With HSE, we obtain for I_Se in Sc5CSe4 (space group I4/m) (1 of 12 replaced) a substitutional energy of 2.74 eV.